First-principles data

formula  symmetry  case  method  result
palladium diselenide (PdSe2)  Pa-3  (100) surface plane, 6.2 Å film  PET-OMat-S (machine-learned potential)  surface energy 0.2 J/m²
MgCdZn3S5  R3m  -  GGA-PBEsol  volume per atom 21 Å³/atom